Compound & Symmetry & Case & Functional & Phonon-limited (1/ρ)(dρ/dT) at T = 300 K [% per K] \\
\hline
Sc$_4$Bi$_3$Se & R$\bar{3}$m & spin-orbit: if heavy & Ziman's formula (on r²SCAN's electron-phonon coupling, with PBEsol's spin-orbit correction) & 0.359 \\
Sc$_2$ZrOs$_2$Cd & P4/mmm & - & Ziman's formula (on r²SCAN's electron-phonon coupling, with PBEsol's spin-orbit correction) & 0.363 \\
ScHfRuRh & F$\bar{4}$3m & spin-orbit: if heavy & Ziman's formula (on r²SCAN's electron-phonon coupling, with PBEsol's spin-orbit correction) & 0.365 \\
Hf$_3$Ni$_4$Ge$_4$ & Immm & - & Ziman's formula (on r²SCAN's electron-phonon coupling, with PBEsol's spin-orbit correction) & 0.364 \\